DFT results

At the DFT-r2SCAN level, the (110) face of In$_2$SnTe (space group I-42d, no. 122) shows a surface energy of 0.38 J/m². At the DFT-r2SCAN level, the (103) face of LaPt$_2$GaSi (space group P4/nmm, no. 129) shows a surface energy of 1.29 J/m². At the DFT-r2SCAN level, the (001) surface of Fe5Ga2Si (space group C2/m) shows a surface energy of 1.57 J/m². According to DFT-r2SCAN, the (130) surface of C49 TiSi2 (space group Cmcm) has a surface energy of 1.73 J/m². According to DFT-r2SCAN, the (331) face of cubic Laves phase ThMg$_2$ has a surface energy of 1.12 J/m². According to DFT-r2SCAN, the (11-20) surface of HfFe3Co8Ga4 (space group R-3m) has a surface energy of 2.13 J/m². According to DFT-r2SCAN, the (101) face of GeMoO$_4$ (space group I4$_1$md, no. 109) has a surface energy of 0.92 J/m². At the DFT-r2SCAN level, the (110) surface of barite-type CaSO4 (space group Pnma) shows a surface energy of 0.59 J/m².